Calculated properties

We ran r2SCAN on V_O + N near the interface of a-SiO2 on a-InGaZnO4 (model 2) (2.3 angstroms inside the InGaZnO4 (amorphous) from interface 1) (remark: one site in one model; the defect moves or rebonds away from this site; an unsure charge correction; a lower structure may be missing; not checked against measurements) and found that its binding energy with respect to atomic N (positive = exothermic binding) at E_F = E_V of amorphous InGaZnO4 is 4.77 eV and its binding energy of N relative to a free N atom (positive if bound), Fermi level at midgap of amorphous InGaZnO4 is 2.51 eV.
We ran HSE06 on V_O + N near the interface of a-ZrO2 on a-Al2O3 (0.1 angstroms inside the Al2O3 (amorphous) from interface 1) (remark: one site in one model; the defect moves or rebonds away from this site; a lower structure may be missing; includes a wider rearrangement of the stack; its depth differs with its charge; not checked against measurements) and found that its dissociation energy for release of a free N atom, defect charge q = +2 in both initial and final states is 0.95 eV.